Simulation summary

compound	system	functional	remark	initial-state Ga 1s binding energy relative to the average for gallium in the defect-free film [eV]	Ga 1s binding energy shift without final-state effects, relative to the same atom in the absence of the defect [eV]
a-InGaZnO4 (low density, 5.24 g/cc)	Ga atom (bonded to 4 O; 3.37 Å from the defect) at an O vacancy (charge 0; the missing O was bonded to 2 In and 2 Zn; nearest metals In at 1.7 Å, Zn at 1.9 Å, In at 2.1 Å, Zn at 2.1 Å and Ga at 3.4 Å)	r2SCAN	not checked against measurements; a learned potential made the glass; with the core hole its sign may differ	0.34	0.17